| compound | functional | valence band offset E$_v$(film) − E$_v$(substrate) [eV] |
|---|---|---|
| AlPO$_4$(10-10)/cubic C(110) heterojunction, coincidence cell 2 | r2SCAN+rVV10 with HSE06 band edges | -3.27 |